First-principles data

reaction Ru(dmbd)(CO)* → Ru(CO)* + dmbd* on Ru(10-15), dmbd: 2,3-dimethylbutadiene; rev-vdW-DF2 (remark: the saddle has no imaginary mode on a rigid slab; the barrier may be too low, as DFT didn't follow the whole path); Ru-C distance in the transition state (breaking bond): 3.75 Å; net Bader charge on the adsorbate in the transition state: -0.65 e; zero-point correction to the forward barrier: -0.01 eV